Computed values

transition-state theory on optB88-vdW//r2SCAN+rVV10 gives tetrakis(dimethylamido)hafnium adsorbed on a full inhibitor layer of 1,2,4-triazole (bound by triazole + NH2* → C2H2N3* + NH3; 3.4 per nm²) on non-crystalline Si₃N₄ with 4.3 surface NH₂ and 4.3 surface NH per square nanometer (10 Pa gas pressure, 1.16 nm² cell) (remark: not checked against measurements; one patch of a glass that a learned potential made; the slab has a lower form; with estimated vibrations) a log₁₀ of the equilibrium fractional surface coverage of the undissociated molecule at 250 °C, reactions excluded of -7.1.
transition-state theory on rev-vdW-DF2//r2SCAN+rVV10 gives bis(cyclopentadienyl)ruthenium adsorbed on a full inhibitor layer of aniline (bound by aniline → C6H6N* + ½ H2; 5.4 per nm²) on bare Cu(111) (1.48 nm² cell, gas at 10 Pa) (remark: not checked against measurements; with estimated vibrations) a log₁₀ of the equilibrium fractional surface coverage of the undissociated molecule at 250 °C, reactions excluded of -9.4.
transition-state theory on optB88-vdW//r2SCAN+rVV10 predicts that Mo(CO)6 adsorbed on a full inhibitor layer of bis(dimethylamino)dimethylsilane (bound by SiMe2(NMe2)2 + H* → SiC4H12N* + C2H7N; 2.1 per nm²), less one molecule per cell, on amorphous SiO₂ with 4.1 OH per 100 Å² of surface (10 Pa gas pressure, 1.45 nm² cell) (remark: not checked against measurements; one patch of a glass that a learned potential made; the reference layer relaxed to a lower form; the slab has a lower form; with estimated vibrations) has a log₁₀ of the equilibrium fractional surface coverage of the undissociated molecule at 250 °C, reactions excluded of -5.6.
transition-state theory on rev-vdW-DF2//r2SCAN+rVV10 predicts that RuO4 adsorbed on a full inhibitor layer of 3-hexyne (bound by hexyne → C6H9* + ½ H2; 2.8 per nm²) on bare TiN(100) slab (10 Pa gas pressure, 1.78 nm² cell) (remark: not checked against measurements; its electronic state is in doubt; with estimated vibrations) has a log₁₀ of the equilibrium fractional surface coverage of the undissociated molecule at 250 °C, reactions excluded of 0.0.
transition-state theory on HSE06-D3(BJ)//r2SCAN+rVV10 gives bis(ethylcyclopentadienyl)ruthenium adsorbed on a full inhibitor layer of acetylacetone (enol) (bound by Hacac + OH* → C5H7O2* + H2O; 3.0 per nm²), less one molecule per cell, on m-ZrO₂(-111) hydroxylated with 4.5 bridging OH nm⁻² (10 Pa gas pressure, 1.33 nm² cell) (remark: not checked against measurements; the reference layer relaxed to a lower form; with estimated vibrations) a log₁₀ of the equilibrium fractional surface coverage of the undissociated molecule at 250 °C, reactions excluded of -4.3.
transition-state theory on optB88-vdW//r2SCAN+rVV10 gives H2 adsorbed on clean rhodium (111) surface (10 Pa gas pressure, 0.99 nm² cell) (remark: not checked against measurements; its electronic state is in doubt; r2SCAN+rVV10's magnetism here may be an artefact; the adsorbed molecule has a nearly broken bond) a log₁₀ of the equilibrium fractional surface coverage of the undissociated molecule at 250 °C, reactions excluded of -5.8.
transition-state theory on HSE06-D3(BJ)//r2SCAN+rVV10 gives MoO2Cl2 adsorbed on a full inhibitor layer of butylphosphonic acid (bound by BuPO3H2 + OH* → PC4H10O3* + H2O; 3.4 per nm²) on amorphous TiO₂ with 4.1 OH per 100 Å² of surface (10 Pa gas pressure, 1.46 nm² cell) (remark: not checked against measurements; one patch of a glass that a learned potential made; with estimated vibrations) a log₁₀ of the equilibrium fractional surface coverage of the undissociated molecule at 400 °C, reactions excluded of -8.6.
transition-state theory on optB88-vdW//r2SCAN+rVV10 gives MoOCl4 adsorbed on a full inhibitor layer of butanal (bound by butanal → C4H7O* + ½ H2; 4.0 per nm²), less one molecule per cell, on clean tungsten (110) surface (10 Pa gas pressure, 1.48 nm² cell) (remark: not checked against measurements; with estimated vibrations) a log₁₀ of the equilibrium fractional surface coverage of the undissociated molecule at 400 °C, reactions excluded of 0.0.
transition-state theory on optB88-vdW//r2SCAN+rVV10 predicts that methylsilane adsorbed on Si0.5Ge0.5(100)-(2×1), with one Cl on each dimer atom (1.22 nm² cell, gas at 10 Pa) (remark: not checked against measurements; one random arrangement of the alloy) has a log₁₀ of the equilibrium fractional surface coverage of the undissociated molecule at 250 °C, reactions excluded of -8.4.
transition-state theory on r2SCAN+rVV10 gives butylamine adsorbed on clean molybdenum (110) surface (10 Pa gas pressure, 1.12 nm² cell) a log₁₀ of the equilibrium fractional surface coverage of the undissociated molecule at 250 °C, reactions excluded of 0.0.
transition-state theory on optB88-vdW//r2SCAN+rVV10 gives HfCl4 adsorbed on a full inhibitor layer of butanethiol (bound by BuSH → C4H9S* + H*; 2.5 per nm²) on bare TiC(100) slab (10 Pa gas pressure, 1.21 nm² cell) (remark: not checked against measurements; with estimated vibrations) a log₁₀ of the equilibrium fractional surface coverage of the undissociated molecule at 250 °C, reactions excluded of 0.0.
transition-state theory on optB88-vdW//r2SCAN+rVV10 gives GeCl4 adsorbed on bare Si(100), with buckled dimers (p(2×2)) (1.18 nm² cell, gas at 10 Pa) (remark: not checked against measurements; a lower, reacted state exists) a log₁₀ of the equilibrium fractional surface coverage of the undissociated molecule at 250 °C, reactions excluded of -6.9.
transition-state theory on rev-vdW-DF2//r2SCAN+rVV10 predicts that MoF6 adsorbed on a full inhibitor layer of ethanol (bound by EtOH + OH* → C2H5O* + H2O; 5.4 per nm²) on amorphous Al₂O₃ with 7.2 OH per 100 Å² of surface (10 Pa gas pressure, 1.11 nm² cell) (remark: not checked against measurements; one patch of a glass that a learned potential made; the adsorbed precursor has a lower state, perhaps behind a barrier; the slab has a lower form; with estimated vibrations) has a log₁₀ of the equilibrium fractional surface coverage of the undissociated molecule at 400 °C, reactions excluded of -12.4.
transition-state theory on optB88-vdW//r2SCAN+rVV10 gives MoO2Cl2 adsorbed on a full inhibitor layer of (dimethylamino)trimethylsilane (bound by SiMe3(NMe2) → SiC5H14N* + ½ H2; 1.8 per nm²), less one molecule per cell, on clean platinum (111) surface (10 Pa gas pressure, 1.67 nm² cell) (remark: not checked against measurements; with estimated vibrations) a log₁₀ of the equilibrium fractional surface coverage of the undissociated molecule at 400 °C, reactions excluded of -5.0.
transition-state theory on optB88-vdW//r2SCAN+rVV10 predicts that HfCl4 adsorbed on clean iridium (111) surface (10 Pa gas pressure, 1.02 nm² cell) (remark: not checked against measurements) has a log₁₀ of the equilibrium fractional surface coverage of the undissociated molecule at 250 °C, reactions excluded of 0.0.
transition-state theory on rev-vdW-DF2//r2SCAN+rVV10 predicts that (cyclopentadienyl)trimethoxohafnium adsorbed on a full inhibitor layer of acetic acid (bound by AcOH → C2H3O2* + ½ H2; 7.6 per nm²) on clean ruthenium (0001) surface (10 Pa gas pressure, 1.57 nm² cell) (remark: not checked against measurements; with estimated vibrations) has a log₁₀ of the equilibrium fractional surface coverage of the undissociated molecule at 250 °C, reactions excluded of -11.0.